Calculated properties

The etch step (*N)SiCl3 + HF(g) → *NH + SiCl3F(g) (HF breaking the last Si-N back bond; once the site has reacted with 2 HCl) on β-Si3N4(0001) with 6.0 Cl and 6.0 NH per nm² (1.50 nm² cell) was studied in HSE06-D3(BJ)//r2SCAN+rVV10 with a CCSD(T) cluster correction (remark: r2SCAN+rVV10 missed its lab check on barriers; a higher saddle may lie on the way; includes the strain of a crowded layer), where its E_a (from the adsorbed state) equals 1.00 eV, its TS energy relative to isolated reactants equals 0.82 eV, its ΔE‡_rev (adsorbed products → TS) equals 2.80 eV and its overall energy barrier (largest increase from any state to a subsequent one, including desorption) equals 1.00 eV.
An In atom (neighbours O at 2.04, 2.15, 2.22 and 2.24 Å; H at 1.78 Å; nearest metal Ga at 3.07 Å; 1.78 Å from the defect) at an O vacancy holding one H (charge -1; as H on metal; the missing O was bonded to 2 In and 1 Ga; nearest metals In at 1.9 Å, Ga at 1.9 Å, In at 2.4 Å, Zn at 2.6 Å and Zn at 3.3 Å) in In-Ga-Zn oxide (amorphous, 2:1:3 metal atomic ratio) was studied in HSE06 on r2SCAN geometries (remark: such values missed their lab check, which had only other elements; a learned potential made the glass; it may ionize in a larger cell; metals trap two of the electrons, and in HSE06 such forms are almost never as stable as charge +1; the sign means little, as η is near 1), where its ¹¹⁵In NQCC (C_Q) equals -280 MHz and its electric field gradient asymmetry parameter equals 0.97.